Calculated properties

rhombohedral BeSiO3 (space group R-3, rhombohedral)
functional: r2SCAN meta-GGA
net moment: 0.0 μB/atom

rhombohedral Li2ThSe3 (space group R3, rhombohedral)
functional: HSE06 hybrid DFT
calculated least direct gap: 3.51 eV

rhombohedral SiBCP (space group R3m, rhombohedral)
functional: DFT (PBE)
volume: 11 Å³/atom

tetragonal Cs3NiO4 (space group I-42m, tetragonal)
functional: r2SCAN+U
energy of formation: -1.0 eV/atom